First-principles data

With rev-vdW-DF2, we obtain for Sc(N(CH3)2)2 adsorbed on Al/Sc-terminated Al3Sc(111) a shortest bond from adsorbate Sc to surface Al of 2.69 Å, a shortest bond from adsorbate Sc to surface Sc of 3.40 Å, a shortest bond from adsorbate N to surface Sc of 2.26 Å, a longest Sc-N bond length within the adsorbate of 2.21 Å, a longest C-N bond length within the adsorbate of 1.47 Å and a longest Sc-C bond length within the adsorbate of 2.71 Å.